Au2PRbSe4 [I222], +2.25% biaxial strain in the (001) plane, other dimensions held | rev-vdW-DF2 | mean electron effective mass: 0.36 m_e
Rb2PbSe2 [Ibam] | AK13 | mean electron effective mass: 2.27 m_e
As3Li4PSr4 [Pm], at 2 GPa | DFT (PBEsol) | mean electron effective mass: 0.52 m_e
Mg4Ge3Se5Te2 [R3m], -1% biaxial strain in the (0001) plane | DFT (PBEsol) | mean electron effective mass: 0.23 m_e
Cd3PbSeTe3 [P3m1] | MVS | mean electron effective mass: 0.35 m_e
AsLiSSe [Cm], -1% biaxial strain in the (100) plane | DFT (PBEsol) | mean electron effective mass: 0.10 m_e
H6Mg2Ru [Fm-3m], at 12 GPa | hybrid DFT (HSE06) | mean electron effective mass: 0.68 m_e
PtN2 [Pa-3], +0.8% biaxial strain in the (001) plane | HISS (remark: doubtful) | mean electron effective mass: 0.68 m_e
C16H8F6O6S2 [P-1], at 1.5 GPa | r2SCAN+rVV10 (remark: doubtful) | mean electron effective mass: 2.60 m_e
Al2F8Hf [C2/m], -2% biaxial strain in the (010) plane | DFT (r2SCAN) (remark: doubtful) | mean electron effective mass: 6.29 m_e
Ba2HfO9SrZr2 [P-3m1] | mTASK | mean electron effective mass: 0.53 m_e
Ca2N3P [Cmce] | optPBE-vdW | mean electron effective mass: 0.62 m_e
zirconium orthogermanate [Cm] | optPBE-vdW | mean electron effective mass: 0.61 m_e
Cl2HNa [Pnnm], +4.5% uniaxial strain along [010], other dimensions held | vdW-DF-cx | mean electron effective mass: 0.44 m_e
defect chalcopyrite mercury selenogallate [I-4], +1% uniaxial strain along [001] | DFT (PBEsol) | mean electron effective mass: 0.10 m_e
NaFeAlH6 [P312], +1.5% biaxial strain in the (0001) plane | GLLB-SC | mean electron effective mass: 1.07 m_e
H7K3Si [P4/mbm] | DFT (r2SCAN) (remark: doubtful) | mean electron effective mass: 1.08 m_e
TiO2(B) [C2/m], +1% uniaxial strain along [100] | GFN1-xTB (tight binding) (remark: doubtful) | mean electron effective mass: 2.48 m_e; vs experiment: unstrained TiO2 (anatase, I41/amd): electron mass 1 m_e (approximate)
FNS3 [Pc] | rev-vdW-DF2 | mean electron effective mass: 1.09 m_e
xenon(II) fluoride [I4/mmm] | DFT (LDA) | mean electron effective mass: 1.06 m_e
Cd2Zn3SSe4 [R3m] | DFT (PBEsol) | mean electron effective mass: 0.08 m_e
AlHPRb [P6_3mc] | DFT (r2SCAN) | mean electron effective mass: 0.43 m_e
silver bismuth ditelluride [I-42d] | TM | mean electron effective mass: 0.57 m_e
scheelite-type lutetium vanadate [I4_1/a], +1.6% biaxial strain in the (001) plane, other dimensions held | DFT (PBEsol) | mean electron effective mass: 2.07 m_e